O-vacancy defect near the interface of an amorphous HfO2 film on amorphous Al2O3, 0.1 Å into the amorphous Al2O3 from interface 1, total charge 0, reaction: the O vacancy + H2 → 2 H on its cations by HISS (remark: one path at one site in one model; the vacancy has moved by the start; not checked against measurements) => IS energy referenced to the separated reactants, neutral site and gas-phase H2 -0.28 eV
a regular Si-O bond near the interface of nitrided SiO2 on Si0.75Ge0.25(110) strained to Si, 0.0 Å into the amorphous SiO2 from interface 1, total charge 0, reaction: among the atoms of Si-O + H2, a step that breaks H-H and forms Si-H and O-H by HISS (remark: one path at one site in one model; not checked against measurements) => IS energy referenced to the separated reactants, neutral site and gas-phase H2 0.48 eV, E_FS relative to neutral site + H2(g) 1.69 eV
a regular Hf-O bond near the interface of HfO2 on GaN(0001), 1.4 Å into the amorphous HfO2 from interface 1, the Ga face, (0001), of GaN against HfO2, total charge 0, reaction: among the atoms of Hf-O + H2, a step that breaks H-H and forms O-H, Hf-H and Hf-H by RPBE (remark: one path at one site in one model; not checked against measurements) => IS energy referenced to the separated reactants, neutral site and gas-phase H2 1.59 eV, E_FS relative to neutral site + H2(g) 1.54 eV
normal Si-N bond close to the Si(001)/Si3N4 interface, 1.8 Å into the amorphous Si3N4 from interface 1, total charge 0, reaction: among the atoms of Si-N + H2, a step that breaks H-H and forms Si-H, Si-H and N-H by hybrid DFT (HSE06) (remark: one path at one site in one model; not checked against measurements) => IS energy referenced to the separated reactants, neutral site and gas-phase H2 0.27 eV, E_FS relative to neutral site + H2(g) 1.25 eV